DFT results

crystal & system & method & remark & electron-impact ionization rate coefficient (Maxwellian electrons, kT = 2 eV) [m³/s] & electron-impact ionization rate coefficient (Maxwellian electrons, kT = 3 eV) [m³/s] & electron-impact ionization rate coefficient (Maxwellian electrons, kT = 5 eV) [m³/s] & electron-impact ionization rate coefficient (Maxwellian electrons, kT = 10 eV) [m³/s] \\
\hline
gaseous BEtCl & name: chloro(ethyl)boron & binary-encounter-Bethe (BEB) theory on Hartree-Fock orbitals with an ωB97M-V threshold & not checked against measurements & 3.7e-16 & 2.4e-15 & 1.4e-14 & 7.3e-14 \\
gaseous NbCl4 & name: niobium tetrachloride & binary-encounter-Bethe (BEB) theory on Hartree-Fock orbitals with an ωB97M-V threshold & not checked against measurements; Hartree-Fock's electronic state may differ from DFT's & 2.9e-16 & 2.5e-15 & 1.8e-14 & 1e-13 \\
gaseous RuI2 & name: ruthenium diiodide & binary-encounter-Bethe (BEB) theory on Hartree-Fock orbitals with an ωB97M-V threshold & not checked against measurements; its ionization threshold is unsure; Hartree-Fock's electronic state may differ from DFT's & 7.7e-16 & 5.6e-15 & 3.1e-14 & 1.3e-13 \\
gaseous YH(vinyl)2 & name: hydridodivinylyttrium & binary-encounter-Bethe (BEB) theory on Hartree-Fock orbitals with an ωB97M-V threshold & not checked against measurements; Hartree-Fock's electronic state may differ from DFT's & 7e-16 & 4.8e-15 & 2.7e-14 & 1.2e-13 \\
gaseous ZnEt(OtBu) & name: (tert-butoxo)(ethyl)zinc & binary-encounter-Bethe (BEB) theory on Hartree-Fock orbitals with an ωB97M-V threshold & not checked against measurements & 3.8e-16 & 3.2e-15 & 2.3e-14 & 1.3e-13 \\
gaseous AsO2(OH) & name: hydroxodioxoarsenic & binary-encounter-Bethe (BEB) theory on Hartree-Fock orbitals with an ωB97M-V threshold & not checked against measurements & 4.1e-17 & 5.2e-16 & 4.9e-15 & 3.4e-14 \\
gaseous Hf(CF3)(OMe)3 & name: trimethoxo(trifluoromethyl)hafnium & binary-encounter-Bethe (BEB) theory on Hartree-Fock orbitals with an ωB97M-V threshold & not checked against measurements; Hartree-Fock's electronic state may differ from DFT's & 1.8e-16 & 1.9e-15 & 1.6e-14 & 1e-13 \\
gaseous NHEt & name: ethylaminyl radical & binary-encounter-Bethe (BEB) theory on Hartree-Fock orbitals with an ωB97M-V threshold & not checked against measurements; its ionization threshold is unsure & 9.6e-17 & 9.6e-16 & 7.5e-15 & 4.5e-14 \\
gaseous Ni(CO)3(py) & name: tricarbonyl(pyridine)nickel & binary-encounter-Bethe (BEB) theory on Hartree-Fock orbitals with an ωB97M-V threshold & not checked against measurements; its ionization threshold is unsure; Hartree-Fock's electronic state may differ from DFT's & 7.3e-16 & 4.3e-15 & 2.4e-14 & 1.3e-13 \\
gaseous PH(iPr) & name: hydrido(isopropyl)phosphorus & binary-encounter-Bethe (BEB) theory on Hartree-Fock orbitals with an ωB97M-V threshold & not checked against measurements & 4e-16 & 2.9e-15 & 1.7e-14 & 8.7e-14 \\
gaseous NiO & name: nickel monoxide & binary-encounter-Bethe (BEB) theory on Hartree-Fock orbitals with an ωB97M-V threshold & not checked against measurements; its ionization threshold is unsure; Hartree-Fock's electronic state may differ from DFT's & 1.5e-16 & 1e-15 & 5.7e-15 & 2.7e-14 \\
gaseous ZnEt(OH) & name: ethyl(hydroxo)zinc & binary-encounter-Bethe (BEB) theory on Hartree-Fock orbitals with an ωB97M-V threshold & not checked against measurements & 1.8e-16 & 1.6e-15 & 1.1e-14 & 6.2e-14 \\